Simulation summary

In the lab, Hf2S (P63/mmc) shows a = 3.374, c = 11.788 Å (hexagonal). With GGA-PBE, we obtain for Hf2S in P63/mmc a lattice constant a of 3.383 Å and a lattice constant c of 11.79 Å.
Calculations on a $\mathrm{Cu_{Ni}}$ center in NiO in R$\bar{3}$m (1 in 14) with GGA-PBEsol yield a lattice constant a of 2.924 Å, a lattice constant c of 7.105 Å, a mean distance from the doped site to its 6 nearest neighbours of 2.124 Å and a change in volume per atom of 0.310 %.
With GGA-PBE, we obtain for a $\mathrm{O_{N}}$ center (site 1 of 4) in GaAl$_{3}$N$_{4}$ in Pm (1 in 16) a lattice constant a of 5.101 Å, a lattice constant b of 3.145 Å, a lattice constant c of 5.500 Å, a mean distance from the doped site to its 4 nearest neighbours of 2.025 Å and a change in volume per atom of 1.054 %.
With LDA, we obtain for NbMo in I4$_{1}$/amd a lattice constant a of 6.337 Å, a lattice constant c of 6.331 Å, a density of 9.869 g/cm³, a mean distance to the nearest neighbour of 2.743 Å and a shortest distance between two atoms of 2.743 Å.
Calculations on S substituting for Br in CdI2-type MgBr2 in P-3m1 (under -0.5% of biaxial strain in the (0001) plane, 1 in 18) with PBE+D3(BJ) yield a lattice constant a of 3.795 Å, a lattice constant c of 6.233 Å, a mean distance from the doped site to its 3 nearest neighbours of 2.489 Å and a change in volume per atom of -0.783 %.
Calculations on In6Te3Se2S in Cm with PBE+D3(BJ) yield a lattice constant a of 11.93 Å, a lattice constant b of 4.249 Å, a lattice constant c of 14.11 Å, a density of 6.231 g/cm³, a mean distance to the nearest neighbour of 2.726 Å and a β of the conventional cell of 109.9 °.
Calculations on Co$_{3}$NiSi$_{8}$ in Fmmm with GGA-PBE yield a lattice constant a of 7.585 Å, a lattice constant b of 7.604 Å and a lattice constant c of 10.73 Å.
With GGA-PBE, we obtain for W substituting for Ta in Ta in Im-3m (1 in 32) a lattice constant a of 3.316 Å, a mean distance from the doped site to its 8 nearest neighbours of 2.829 Å and a change in volume per atom of -0.406 %.